Crystal; Space group; Case; observed; Functional; Remark; Result
monoclinic O6Pd2Ti; C2/m, No. 12; temperature: 300; -; Boltzmann equation in r2SCAN; -; "direction-averaged lattice contribution to the thermal conductivity at 300 K from Boltzmann transport theory at the r2SCAN level 21.96 W/(m·K); minimum over directions of the r2SCAN lattice thermal conductivity (LTC) at 300 K 9.47 W/(m·K); r2SCAN anisotropy ratio (max/min) of the lattice thermal conductivity κL at 300 K 4.3; r2SCAN average phonon linewidth-to-frequency ratio at 300 K 1.9 %; fractional contribution of intermode tunnelling to κph at T = 300 K from the phonon Boltzmann equation in r2SCAN 1.92 %"
MgTi3N4; Cmmm; -; -; r2SCAN; -; "Fermi velocity (RMS average) 5.42 10⁵ m/s; plasma energy along the a direction 5.01 eV; ħω_p,b 4.97 eV; plasma energy along the c direction 4.98 eV"
tetragonal Ni2Si2Sm; I4/mmm, No. 139; -; -; r2SCAN; 4f moments left out; total magnetic moment per atom 0.0 μB/atom
monoclinic Ga2S3; Cc, No. 9; -; formation enthalpy = -122.8 kcal/mol (298 K); r2SCAN+rVV10; -; ΔHf -0.8 eV atom⁻¹